{"compound": "P42/mnm TiO2(100), distorted by relaxation, on Fm-3m TiC(100)", "method": "r2SCAN+rVV10", "remark": "carriers leaked into the film; an idealized interface; this method failed its lab check", "inverse interfacial capacitance density at fixed ionic positions [m²/F]": 1.1, "ΔEOT (frozen ions) [angstrom]": 0.4}
{"compound": "P63/mmc BN(0001) on Pm-3m RuAl(111)", "method": "r2SCAN+rVV10", "remark": "an idealized interface; this method failed its lab check", "relaxed-ion inverse interface capacitance [m²/F]": -5.4, "relaxed-ion interfacial contribution to the equivalent oxide thickness [angstrom]": -1.9}
{"compound": "Re₂P/Ga₂AsSb(001)", "method": "r2SCAN with HSE06 band edges", "remark": "this method failed its lab check", "n-type barrier height [eV]": -0.01, "p-type barrier height [eV]": 0.42}
{"compound": "La(111)/ZnGa₂O₄(001)", "method": "r2SCAN+rVV10 with HSE06 band edges", "n-type barrier height [eV]": 0.86}
{"compound": "Co(0001)/ML TiS₃ junction", "method": "r2SCAN+rVV10", "remark": "the sheet didn't stay whole", "rigid work of separation [J m⁻²]": 2.413, "out-of-plane spacing between the 2D layer and the electrode [angstrom]": 1.974, "WF of the contact [eV]": 5.057, "E_vac(with sheet) − E_vac(without sheet) [eV]": -0.083}
{"compound": "CoMg/amorphous ZrO₂", "method": "r2SCAN", "remark": "a learned potential made the glass; this method failed a lab check: effective work function on HfO₂", "effective gate work function φm,eff [eV]": 3.576}
{"compound": "Fm-3m NbN(100) on P-4m2 AlInP2(100) [zincblende (110)]", "method": "r2SCAN+rVV10", "remark": "this method failed a lab check: work of separation", "interfacial work of separation [J m⁻²]": 1.06}
{"compound": "trigonal Si₃N₄(101̄0)/monoclinic Ga₂O₃(100)", "method": "r2SCAN+rVV10", "interfacial work of separation [J m⁻²]": 1.73, "shortest distance across the interface [angstrom]": 1.60, "interfacial dipole [eV]": 0.48}
{"compound": "amorphous Be₂Ga₂O₅/4H-SiC gate stack", "method": "r2SCAN with hybrid band edges", "remark": "a learned potential made the glass; this method failed a lab check: barrier for electrons", "conduction band discontinuity ΔEc (positive if higher in Be₂Ga₂O₅) [eV]": -0.051}
{"compound": "Mo₅Si₃/Si(111), with Sr segregation", "method": "r2SCAN with HSE06 band edges", "remark": "this method failed its lab check", "n-type barrier height [eV]": 0.32, "p-type barrier height [eV]": 0.80}
{"compound": "Ir(001)/SnO₂(100)", "method": "r2SCAN+rVV10 with HSE06 band edges", "n-type barrier height [eV]": 0.23}
{"compound": "Fm-3m Co(100) on I4/mcm Hf2Si(101)", "method": "r2SCAN+rVV10", "interfacial work of separation [J m⁻²]": 3.89, "shortest distance across the interface [angstrom]": 2.33, "contact potential difference V_CPD [eV]": 0.99}
{"compound": "InP(110)/AlInAs₂(100) [zincblende (110)], lattice match 3", "method": "r2SCAN+rVV10", "interfacial work of separation [J m⁻²]": 1.03, "minimum film–substrate interatomic distance [angstrom]": 2.35, "interfacial dipole [eV]": -0.09}
{"compound": "Sn(100) on BN(0001) (layered boron nitride structure)", "method": "r2SCAN+rVV10", "vertical distance across the interface [angstrom]": 3.73}
{"compound": "β-Ga1.25Al0.75O3/β-Ga0.75Al1.25O3, strained to β-Ga0.75Al1.25O3 (001)", "method": "a dielectric-dependent hybrid + SOC", "remark": "this method failed a lab check: barrier for holes", "valence band discontinuity ΔEv (positive if higher in β-Ga1.25Al0.75O3) [eV]": 0.137}
{"compound": "MoP₂(111)/AgGaS₂(101) Schottky contact", "method": "r2SCAN+rVV10 with HSE06 band edges", "remark": "this method failed a lab check: a barrier's change between two metals on one substrate", "n-type barrier height [eV]": 0.97, "p-type barrier height [eV]": 1.30}
{"compound": "Pt3Sn(111) on TiC(001) (rock salt structure)", "method": "r2SCAN+rVV10", "remark": "this method failed its lab check", "interfacial work of separation [J m⁻²]": 2.48, "W_adh (upper limit 2 × metal surface energy) [J m⁻²]": 2.48, "wetting angle [°]": 63}
{"compound": "crystalline Tc3Ta on amorphous Al2O3 with 7 O/nm² between them", "method": "r2SCAN", "remark": "a learned potential made the glass", "work function of the separated electrode [eV]": 5.144, "unrelaxed work of adhesion [J m⁻²]": 1.976}
{"compound": "ZrC(100)/trigonal La₂O₃(0001) Schottky contact", "method": "r2SCAN+rVV10 with HSE06 band edges", "remark": "this method failed a lab check: a barrier's change between two metals on one substrate", "n-type barrier height [eV]": 1.96, "p-type barrier height [eV]": 3.32}
{"compound": "P21/m Nb2Se3(10-1) on P21/c HfO2(10-1)", "method": "r2SCAN+rVV10", "shortest distance across the interface [angstrom]": 2.17, "interfacial dipole [eV]": 0.48}
{"compound": "ZnSnSb₂(110)/HgCdTe₂(112) [zincblende (110)] heterointerface, lattice match 4", "method": "HSE06", "remark": "not checked against measurements", "valence band discontinuity ΔEv (positive if higher in ZnSnSb₂) [eV]": 0.45, "conduction band discontinuity ΔEc (positive if higher in ZnSnSb₂) [eV]": 0.36}
{"compound": "R-3 Mo3Te4(01-12) on Pm-3m NiAl(110)", "method": "r2SCAN+rVV10", "interfacial work of separation [J m⁻²]": 0.96, "shortest distance across the interface [angstrom]": 2.49, "contact potential difference V_CPD [eV]": 0.31}
{"compound": "ZnTe/InP₀.₃₁₂₅As₀.₆₈₇₅, strained to GaSb (110)", "method": "HSE06 + SOC", "valence band discontinuity ΔEv (positive if higher in ZnTe) [eV]": -0.036, "computed band gap Eg of ZnTe [eV]": 1.953, "computed band gap Eg of InP0.3125As0.6875 [eV]": 0.421}
{"compound": "cubic GeTe(110)/BaTe₂(101) heterointerface", "method": "r2SCAN+rVV10 with HSE06 band edges", "valence band discontinuity ΔEv (positive if higher in GeTe) [eV]": 0.25, "conduction band discontinuity ΔEc (positive if higher in GeTe) [eV]": -0.55}